{"compound": "YMg30CrO32", "space_group": "No. 123", "method": "r2SCAN+U", "mean Y Bader volume [Å^3]": 11.0, "mean Mg Bader volume [Å^3]": 4.5, "mean Cr Bader volume [Å^3]": 11.2, "mean O Bader volume [Å^3]": 14.3}